{"formula": "CsPu₂Cl₅", "sg": "#71", "xc": "DFT-HSE06", "calculated direct gap Eg^dir [eV]": 1.17}